Simulation summary

When LaHgAsO in #129 is calculated with DFT-LDA (remark: without LO-TO splitting), the highest optical phonon frequency at Γ is 398 cm-1. We ran DFT (PBEsol) on Sn2Sb2Te3Se2 in Cm and found that its computed band gap is 0.0 eV. When RbKLiAs in #11 is calculated with HSE06 hybrid DFT, the Debye temperature from elastic constants is 184.9 K. We ran vdW-DF-cx on Y6AlGaN2 in Fm-3m and found that its formation enthalpy is -1.2 eV atom⁻¹. When La6In2NO in #225 is calculated with DFT (PBEsol), the formation enthalpy is -1.2 eV atom⁻¹. When Ti3Pd in #139 is calculated with optB88-vdW (remark: doubtful: the average over energy may be far from the value at the Fermi level itself, and can even change the other way), the N(E) within ~0.2 eV of E_F is 1.566 states/eV per atom. We ran PET-OMat-S (machine-learned potential) on CdZn3O4 in #166 (remark: without LO-TO splitting) and found that its highest optical phonon frequency at Γ is 479 cm-1. When CuAg8 in #139 is calculated with r2SCAN meta-GGA, the softest optical mode frequency at q = 0 (negative if unstable) is 78.35 cm-1. When Cs3CuF6 in #2 is calculated with HSE06 hybrid DFT, the volume per atom is 21 Å³ per atom. We ran PET-OMat-S (machine-learned potential) on LaSnSiSb in #47 and found that its highest Gamma-point phonon wavenumber of the calculated cell is 168.2 cm-1. We ran r2SCAN+D3(BJ) on ZrHf2S3Se3 in #156 and found that its CBM effective mass is 0.62 mₑ. We ran MS1 on SrRu2SiP in #107 and found that its N(E) within ~0.4 eV of E_F is 0.436 states/eV per atom.